DFT results

When weberite Na2NiGaF7 is calculated with HSE (remark: not the ground state), the largest spin moment on one atom is 1.754 μB.

We ran GGA-PBE on Ti substituting for Y in YLuO3 in P3m1 (1 in 6) and found that its largest spin moment on one atom is 0.837 μB.